Calculated properties

monoclinic AgPtMnF6 (space group Cc); PBE+U; cell volume per atom: 14.6 Å^3/atom